DFT results

At the optB88-vdW level, the (10-10) surface of KRhSe2 (space group P-3m1) (16.5 Å film) shows an ionisation energy of 3.05 eV.

At the optB88-vdW level, a (001)-oriented surface of barium chromate(VI) (space group Cmcm, No. 63) (15.9 Å film) shows an ionisation energy of 6.83 eV.

At the hybrid DFT (HSE06) level, a (100)-oriented surface of PbCdZn2Se4 (space group I-4, No. 82) (12.2 Å film) (remark: doubtful: the cells may differ in a second way, such as a distortion that only some of them made, so their differences needn't come from the stated change) shows an ionisation energy of 5.72 eV.

According to DFT-PBEsol, the (100) surface of Be3ZnO4 (space group I-42m) (6.0 Å film) has an ionisation energy of 6.72 eV.

According to hybrid DFT (HSE06), a (100)-oriented surface of barium aluminum sulfide (space group I422, No. 97) (7.7 Å film) has an ionisation energy of 7.00 eV.

At the DFT-PBEsol level, a (010)-oriented surface of RbAu2PSe4 (space group I222, No. 23) (16.0 Å film) shows an ionisation energy of 4.84 eV.

According to HSEsol, a (010)-oriented surface of aluminum orthoniobate (space group P21212, No. 18) (7.4 Å film) has an ionisation energy of 7.55 eV.

According to DFT (r2SCAN), a (001)-oriented surface of ferberite (ferrous tungstate) (7.4 Å film) has an ionisation energy of 5.62 eV.

According to MS0, the (001) surface of NaSnF2Br (space group P21/m) (7.7 Å film) has an ionisation energy of 5.75 eV.

At the hybrid DFT (HSE06) level, a (010)-oriented surface of Al5As3Sb2 (space group Cm, No. 8) (6.2 Å film) shows an ionisation energy of 5.58 eV.

At the hybrid DFT (HSE06) level, a (100)-oriented surface of strontium hydride fluoride (space group P4/nmm, No. 129) (14.3 Å film) shows an ionisation energy of 4.55 eV.

According to HISS, a (010)-oriented surface of diboron trioxide-II (4.6 Å film) has an ionisation energy of 9.83 eV.

At the r2SCAN+D3(BJ) level, a sheet of VTe2H (space group R3m) (2 layers) shows an ionisation energy of 5.08 eV.

According to DFT (r2SCAN), a (100)-oriented surface of nickel(II) selenite (space group Pnma, No. 62) (5.8 Å film) (remark: not the ground state) has an ionisation energy of 6.99 eV.

At the hybrid DFT (HSE06) level, a (001)-oriented surface of Mg2CuAs2O8 (space group P-1, No. 2) (6.2 Å film) shows an ionisation energy of 8.99 eV.

According to DFT-PBEsol, a (010)-oriented surface of Na2CrF4 (space group P21/c, No. 14) (18.7 Å film) has an ionisation energy of 2.62 eV.

At the rVV10 level, a nanosheet of gallium sesquiselenide (space group C2/m, No. 12) (2 layers) shows an ionisation energy of 5.40 eV.

At the PBEsol+D3(BJ) level, a nanosheet of TeSe2 (space group R-3m, No. 166) (1 layer) shows an ionisation energy of 5.63 eV.

At the DFT (r2SCAN) level, a (11-20)-oriented surface of ScAgTe2 (space group R3m, No. 160) (6.3 Å film) shows an ionisation energy of 5.40 eV.

According to HSE06+D3(BJ), a nanosheet of HfSTe (space group P3m1, No. 156) (1 layer) (remark: doubtful) has an ionisation energy of 4.93 eV.

According to DFT-PBEsol, a (110)-oriented surface of InGaP2 (space group Pmc21, No. 26) (10.3 Å film) has an ionisation energy of 5.19 eV.

At the hybrid DFT (HSE06) level, a (010)-oriented surface of In2MnNiO6 (space group P21/c, No. 14) (10.6 Å film) shows an ionisation energy of 7.21 eV.

According to HSEsol, a (100)-oriented surface of Cs2AgAuCl2Br4 (space group I4/mmm, No. 139) (3.8 Å film) has an ionisation energy of 6.91 eV.

According to DFT (r2SCAN), a (110)-oriented surface of HgZnTe2 (space group I-42d, No. 122) (13.4 Å film) has an ionisation energy of 5.25 eV.

According to EV93, the (010) surface of In5As2Sb3 (space group Cm) (9.0 Å film) has an ionisation energy of 4.43 eV.

At the hybrid DFT (HSE06) level, a (110)-oriented surface of Tl2Cu2GeTe4 (space group Fmm2, No. 42) (16.5 Å film) shows an ionisation energy of 5.43 eV.

According to HSE06+D3(BJ), a sheet of HfTiSnS6 (space group R3) (1 layer) (remark: doubtful) has an ionisation energy of 7.17 eV.

According to DFT (r2SCAN), Bi_S in a sheet of GdSI (1 in 12) (remark: doubtful) has an ionisation energy of 5.89 eV.

At the DFT (LDA) level, a (11-20)-oriented surface of Mg2SeTe (space group R-3m, No. 166) (12.1 Å film) shows an ionisation energy of 4.80 eV.

According to WC, the (110) surface of KAgC2 (space group P4/mmm) (14.9 Å film) has an ionisation energy of 5.28 eV.

According to SCAN+rVV10, the (100) surface of NaLiZnO2 (space group C2/m) (15.8 Å film) has an ionisation energy of 4.20 eV.

At the hybrid DFT (HSE06) level, the (11-20) surface of LiLuTe2 (space group R-3m) (10.5 Å film) shows an ionisation energy of 5.16 eV.